Simulation summary

Q: What does ωB97M-V//ωB97X-D3(BJ) give for the gas-phase ion-pair formation e⁻ + n-Si4H10 → Si2H5⁺ + Si2H5⁻ + e⁻ (parent molecule: tetrasilane) (remark: not checked against measurements)?
A: The thermochemical threshold energy at 0 K is 8.80 eV.

Task: estimate the ωB97X-D3(BJ) result for gaseous B(O)H⁺ (doublet, cation of: hydridooxoboron).
Answer: Hirshfeld charge on the B atom 0.75 e, Hirshfeld charge on the O atom 0.13 e, Hirshfeld charge on the H atom 0.12 e, Hirshfeld spin population on the B atom 0.13, Hirshfeld spin population on the O atom 0.87 and Hirshfeld spin population on the H atom 0.00

Q: What does r2SCAN+rVV10 give for one Kr atom in amorphous Si4O5N2 network (at one supercell's bottleneck, ringed by 7 Si, 3 N and 4 O atoms and centred 2.1 Å from the nearest atom of the empty host, with a closest Kr–O contact of 2.56 Å) (remark: a learned potential made the glass)?
A: The length of the hop over the barrier is 7.7 Å, the largest net move of an atom of the glass in the hop over the barrier is 0.2 Å, the barrier of that single hop from its shallower side (at coarser settings) is 2.60 eV and the barrier of that single hop from its deeper side (at coarser settings) is 3.21 eV.

Q: What does PBEsol ΔSCF on r2SCAN geometries give for As on N's site next to a vacancy of N in wurtzite GaN [P63mc] (charge -1, atom: N with 4 Ga at 1.89 to 2.00 Å, 3.4 Å from the defect) (remark: such values missed their lab check)?
A: The core-level N 1s binding-energy shift (relative to the perfect crystal) is -0.82 eV.